{"formula": "tetragonal Pb2HfTiO6", "sg": "P4mm, #99", "xc": "DFT (PBE)", "remark": "without LO-TO splitting", "highest zone-center phonon [cm-1]": 747}
{"formula": "fluorite-type CoSi2", "sg": "Fm-3m", "xc": "DFT (PBE)", "formation energy [eV/atom]": -0.47, "experiment": "formation enthalpy -102.9 kJ/mol"}
{"formula": "rhombohedral CaZrP2", "sg": "R-3m, #166", "xc": "MACE-MPA-0 (machine-learned potential)", "formation energy [eV/atom]": -1.28}
{"formula": "orthorhombic Ag3CuIn8", "sg": "C222, #21", "case": "biaxial ε∥ = -4.5%, (001) plane", "xc": "DFT-LDA", "remark": "doubtful", "density of states within about 0.4 eV of the Fermi level [states/eV per atom]": 0.350}
{"formula": "La2YScO6", "sg": "P3m1", "xc": "r²SCAN+rVV10", "computed band gap [eV]": 3.98}
{"formula": "tetragonal Sr2ZrSnO6", "sg": "I4/m, #87", "case": "biaxial ε∥ = -2%, (110) plane", "xc": "rigid-ion Morse (force field)", "volume [Å³/atom]": 13.4}
{"formula": "rhombohedral CrSnTe3", "sg": "R-3, #148", "xc": "r²SCANh", "computed band gap [eV]": 0.46}
{"formula": "triclinic CdSnSiGeO7", "sg": "P1, #1", "case": "under uniaxial strain of +2.4% in the [010] direction", "xc": "mBJ", "remark": "doubtful", "hole mass (harmonic mean over directions) [m_e]": 2.362}
{"formula": "orthorhombic SbBN2", "sg": "Amm2, #38", "case": "cell parameters taken from AlBN2", "xc": "rVV10", "mean distance to the nearest neighbour [Å]": 1.539, "mean distance from the Sb site to its 3 nearest neighbours [Å]": 1.892}
{"formula": "HfSSe", "case": "two-dimensional crystal", "xc": "vdW-DF-C09", "remark": "without LO-TO splitting", "highest zone-center phonon [cm-1]": 313}
{"formula": "orthorhombic TaW3Si3Ge", "sg": "Pmm2, #25", "case": "biaxial ε∥ = -1.6%, (100) plane", "xc": "DFT (PBEsol)", "density of states within about 0.2 eV of the Fermi level [states/eV per atom]": 0.539, "energy relative to the unstrained cell [meV/atom]": 7.954, "mean in-plane stress, positive in tension [GPa]": -4.907}
{"formula": "hexagonal MnSb", "sg": "P63/mmc, #194", "xc": "LDA+SOC", "density of states within about 0.2 eV of the Fermi level [states/eV per atom]": 1.010, "largest spin moment on one atom [μB]": 2.652, "experiment": "ordered moment 3.3 μB (NiAs type, powder, for Mn, 293 K, magnetic form factor extrapolated to zero scattering vector, neutron diffraction)"}
{"formula": "hexagonal NbMoIr6", "sg": "P-6m2, #187", "xc": "DFT (r2SCAN)", "density of states within about 0.2 eV of the Fermi level [states/eV per atom]": 0.458}
{"formula": "orthorhombic PtIr2Al6", "sg": "Pmmm, #47", "case": "biaxial ε∥ = +0.5%, (001) plane", "xc": "PET-OMAD-S (machine-learned potential)", "volume [Å³/atom]": 17.1}
{"formula": "hexagonal WAl5", "sg": "P6322, #182", "xc": "RPBE", "density of states within about 0.4 eV of the Fermi level [states/eV per atom]": 0.181}
{"formula": "Hf3ZrSe8", "case": "two-dimensional crystal", "xc": "DFT (PBEsol)", "electron effective mass [m_e]": 0.32}